MgRuAs (P-62m) / PBEsol+DMFT / highest long-lived on-site d-electron moment in the paramagnetic (PM) phase 0.093 μ_B / largest unscreened (instantaneous) d-shell local moment 1.408 μ_B / m*/m_band 1.145
Ba2RuRhGe2 (P-4m2), uniaxial [100] strain of +0.5% / PBEsol+DMFT / highest long-lived on-site d-electron moment in the paramagnetic (PM) phase 0.063 μ_B / largest unscreened (instantaneous) d-shell local moment 1.430 μ_B / m*/m_band 1.042
Ta2WTi (Fm-3m) / PBEsol+DMFT / highest long-lived on-site d-electron moment in the paramagnetic (PM) phase 0.313 μ_B / largest unscreened (instantaneous) d-shell local moment 1.643 μ_B / m*/m_band 1.113
Zn2VN3 (Cmc21) / PBEsol+DMFT / highest long-lived on-site d-electron moment in the paramagnetic (PM) phase 0.014 μ_B / largest unscreened (instantaneous) d-shell local moment 1.566 μ_B